Calculated properties

AgLi3H8N4 (I-4), ε_biax = -3% in the (001) plane | revTPSS | calculated smallest direct gap 2.273 eV